{"compound": "CuMn(CO3)2", "space_group": "#2", "method": "r2SCAN+U", "density [g/cm3]": 4.02, "formation energy with respect to competing phases [meV atom⁻¹]": 2}
{"compound": "SrHSeI", "space_group": "P63mc", "method": "r2SCAN+rVV10", "density [g/cm3]": 3.91, "formation energy with respect to competing phases [meV atom⁻¹]": 35, "atomisation energy per atom [eV per atom]": 3.40}